DFT results

compound  case  theory  remark  infrared intensity per cell for polarization perpendicular to the surface [km/mol]
Si(110) surface with all other sites capped by H  band of the Si-H stretch of SiH bonded to Ge and two Si (one mode per cell) beside the reacting site before the step SiH4(g) → SiH3* + H* (at two bonded surface atoms (bare Ge and bare Ge)), 1.3 nm² surface cell  r2SCAN+rVV10  not checked against measurements  10
hydroxylated monoclinic HfO2(-111) slab carrying 2.3 bridging and 2.3 terminal OH groups per square nanometer  band of the bend of OH bonded to two Hf (the 3rd highest in wavenumber of 4 such; one mode per cell) at the reacting site after the step O-H* + RuCp2 → O-Ru(C5H5)* + CpH, 1.3 nm² surface cell  DFT-PBEsol  not checked against measurements; the product may have lower forms  9.3